With r²SCAN ΔSCF, we obtain for Au at a substitutional site paired with O at an interstitial site in diamond cubic silicon (space group Fd-3m) (charge -1, atom: Si with 1 O at 1.62 Å, 2 Si at 2.33 Å and 1 Au at 2.39 Å, 1.6 Å from the defect) (remark: such values missed their lab check; one k-point can split like atoms by about 0.3 eV; the frozen core may make Si's shifts 10 to 20% too large) a Si 2p core-level shift relative to the perfect crystal of 0.52 eV, a Si 2p BE shift due to initial-state effects, relative to the perfect lattice of 0.48 eV and a core-hole screening component of the silicon 2p XPS chemical shift vs. the defect-free crystal of 0.04 eV.

Calculations on a Si atom (bonded to 4 Si at 2.35 to 2.37 Å; 2.6 Å from the defect's centre; 8.7 Å into the Si from the interface) at interstitial H (charge -1; 8.8 Å into the Si from the interface) in a stack of SiO2 on Si(001) under 1.5% biaxial tension with HSE06 ΔSCF (remark: atoms' shifts narrowly missed their lab check; one small model of the interface; the frozen core made Si's shifts 12% too large in test molecules) yield a change in the same atom's Si 2p binding energy on introducing the defect of -0.64 eV.

Calculations on a substitutional O impurity at the N site paired with a N vacancy defect in beta-silicon nitride (charge 0, on the N site with 3 Si at 1.73 Å and the N site with 3 Si at 1.73 to 1.74 Å, atom: Si with 2 N at 1.83 Å and 2 Si at 2.32 to 2.49 Å, 1.1 Å from the defect) with r²SCAN ΔSCF (remark: such values missed their lab check; the frozen core may make Si's shifts 10 to 20% too large) yield a Si 2p core-level shift relative to the perfect crystal of -1.01 eV, a Si 2p BE shift due to initial-state effects, relative to the perfect lattice of -0.32 eV and a core-hole screening component of the silicon 2p XPS chemical shift vs. the defect-free crystal of -0.69 eV.

Calculations on a Si atom (bonded to 4 C at 1.87 to 1.93 Å; 1.0 Å into the 4H-SiC from the interface) in a stack of SiO2 on (1-100) 4H-SiC with HSE06 ΔSCF (remark: atoms' shifts narrowly missed their lab check; one small model of the interface; the frozen core made Si's shifts 12% too large in test molecules) yield a Si 2p BE shift (reference: mean peak position inside the 4H-SiC) of 0.05 eV.

Calculations on a Si atom (bonded to 4 O at 1.59 to 1.63 Å; 2.7 Å from the defect's centre; 2.2 Å into the amorphous SiO2 from the interface) at an O vacancy (charge +2; 3.0 Å into the amorphous SiO2 from the interface) in a stack of non-crystalline SiO2 layer over a non-crystalline InGaZnO4 underlayer with r²SCAN ΔSCF on HSE06 geometries (remark: atoms' shifts narrowly missed their lab check; one small model of the interface; includes a wider rearrangement of the stack; atoms move off their sites; the frozen core made Si's shifts 12% too large in test molecules; not converged with the cell's size) yield a change in the same atom's Si 2p binding energy on introducing the defect of 0.34 eV.

Calculations on a Si atom (bonded to 3 O at 1.65 to 1.73 Å and 1 Ru at 2.34 Å; 2.1 Å into the amorphous SiO2 from the electrode's outer plane) in a stack of amorphous SiO2 film with Ru(0001) top and bottom electrodes and 1.1 × 10¹⁴ cm⁻² of extra oxygen with LAK ΔSCF on r²SCAN geometries (remark: atoms' shifts narrowly missed their lab check; one small model of the interface; the shift's zero is unsure by a few tenths of an eV; the frozen core made Si's shifts 12% too large in test molecules) yield a silicon 2p binding energy minus its average over the amorphous SiO2 region 3 to 5.5 Å away from the metal of -1.86 eV.

With PBEsol ΔSCF on HSE06 geometries, we obtain for a Si atom (bonded to 1 O at 1.68 Å and 2 Si at 2.37 to 2.41 Å; 1.4 Å from the defect's centre; 0.6 Å into the Si0.75Ge0.25 from the interface) at an O vacancy (charge 0; 0.2 Å into the Si0.75Ge0.25 from the interface) in a stack of SiO2 on Si0.75Ge0.25(001) biaxially strained to the Si lattice constant (remark: atoms' shifts narrowly missed their lab check; one small model of the interface; the alloy is an ordered stand-in; the frozen core made Si's shifts 12% too large in test molecules) a Si 2p core-level shift (CLS) from the mean binding energy inside the Si0.75Ge0.25 in the absence of the defect of 1.20 eV, an initial-state component of the Si 2p binding-energy shift, referenced to the average peak position inside the pristine Si0.75Ge0.25 of 1.08 eV and a core-hole screening term in the silicon 2p photoemission shift from the mean line inside the Si0.75Ge0.25 before the defect is introduced of 0.12 eV.

With HSE06 ΔSCF, we obtain for the mean line of the regular Si atoms inside the amorphous Si4O5N2 in a stack of Si4O5N2/Si(001) (remark: one small model of the interface; the frozen core made Si's shifts 12% too large in test molecules; includes this model's interface dipole) a Si 2p binding energy shift relative to the average inside the Si layer of 3.64 eV.

With HSE06 ΔSCF, we obtain for a Si atom (bonded to 1 O at 1.69 Å and 2 Ge at 2.46 to 2.47 Å; 0.0 Å from the defect's centre; at the Si0.75Ge0.25/SiO2 interface at the channel's lower face) at a Si dangling bond (backed by two Ge and one O) (charge -1; at the Si0.75Ge0.25/SiO2 interface at the channel's lower face) in a stack of HfO2/SiO2 on Si0.75Ge0.25(001) pseudomorphically strained to Si (remark: atoms' shifts narrowly missed their lab check; one small model of the interface; the alloy is an ordered stand-in; the frozen core made Si's shifts 12% too large in test molecules) a change in the same atom's Si 2p binding energy on introducing the defect of -1.48 eV.

With PBEsol ΔSCF on HSE06 geometries, we obtain for the mean line of the regular Si atoms inside the amorphous SiO2 on the channel's lower face in a stack of HfO2/SiO2 on Si(001) (remark: one small model of the interface; the frozen core made Si's shifts 12% too large in test molecules; includes this model's interface dipole) a Si 2p binding energy shift relative to the average inside the Si layer of 3.61 eV.

Calculations on an O vacancy defect in quartz (silica) (space group P3221) (charge 0, atom: Si with 3 O at 1.63 to 1.64 Å and 1 Si at 2.41 Å, 1.4 Å from the defect) with r²SCAN ΔSCF (remark: such values missed their lab check; the frozen core may make Si's shifts 10 to 20% too large) yield a Si 2p core-level shift relative to the perfect crystal of -0.66 eV, a Si 2p BE shift due to initial-state effects, relative to the perfect lattice of -0.15 eV and a core-hole screening component of the silicon 2p XPS chemical shift vs. the defect-free crystal of -0.51 eV.

Calculations on a Si atom (bonded to 1 N at 1.87 Å and 3 Si at 2.35 to 2.43 Å; 1.9 Å from the defect's centre; 2.3 Å into the Si from the interface) at an N dangling bond (backed by two Si) (charge +1; 0.7 Å into the Si from the interface) in a stack of Si3N4/Si(001) with PBEsol ΔSCF on HSE06 geometries (remark: atoms' shifts narrowly missed their lab check; one small model of the interface; the frozen core made Si's shifts 12% too large in test molecules) yield a binding-energy shift of the Si 2p photoemission line from its mean position in the defect-free Si interior of 1.22 eV, an initial-state contribution to the Si 2p core-level shift relative to the mean line position inside the defect-free Si of 1.19 eV and a final-state shift ΔEFS(Si 2p) from the mean line inside defect-free Si of 0.03 eV.

With HSE06 ΔSCF on r²SCAN geometries, we obtain for O at an interstitial site in 4H-silicon carbide (4H polytype, charge 0, on the C site with 4 Si at 1.88 to 1.90 Å, atom: Si with 1 O at 1.59 Å and 3 C at 1.84 to 1.86 Å, 1.6 Å from the defect) (remark: such values missed their lab check; the frozen core may make Si's shifts 10 to 20% too large) a Si 2p core-level shift relative to the same site in the perfect crystal of 0.21 eV and a Si 2p binding energy minus its site-averaged value in the defect-free lattice of 0.23 eV.

With HSE06 ΔSCF, we obtain for a Si atom (bonded to 4 O at 1.56 to 1.67 Å; 4.1 Å from the defect's centre; 0.4 Å into the amorphous SiO2 from the interface) at interstitial O (charge 0; 1.3 Å into the amorphous SiO2 from the interface) in a stack of orthorhombic HfO2(100) on amorphous SiO2 (remark: atoms' shifts narrowly missed their lab check; one small model of the interface; the frozen core made Si's shifts 12% too large in test molecules) a Si 2p XPS peak shift toward higher binding energy from the average position inside the amorphous SiO2 before the defect is introduced of -0.07 eV.

With r²SCAN ΔSCF on HSE06 geometries, we obtain for a Si atom (bonded to 4 O at 1.60 to 1.65 Å; 4.8 Å into the amorphous SiO2 from the interface) in a stack of SiO2/Ge(001) (remark: atoms' shifts narrowly missed their lab check; one small model of the interface; the frozen core made Si's shifts 12% too large in test molecules) a Si 2p chemical shift from the average binding energy in the bulk-like region of the amorphous SiO2 of -0.12 eV.

Calculations on a Si atom (bonded to 2 O at 1.63 to 1.73 Å, 1 C at 1.74 Å and 1 N at 1.83 Å; bonded to the added C; 1.9 Å into the amorphous SiO2 from the electrode's outer plane) at C on O's site (2.7 Å into the amorphous SiO2 from the electrode's outer plane) in a stack of amorphous SiO2 between TiN(001) electrodes with 1.7 more O per nm² with LAK ΔSCF on r²SCAN geometries (remark: atoms' shifts narrowly missed their lab check; one small model of the interface; atoms move off their sites; the shift's zero is unsure by a few tenths of an eV; the frozen core made Si's shifts 12% too large in test molecules) yield an EB(Si 2p) − ⟨EB⟩(Si 2p in defect-free amorphous SiO2, 3–5.5 Å from the metal) of -2.01 eV.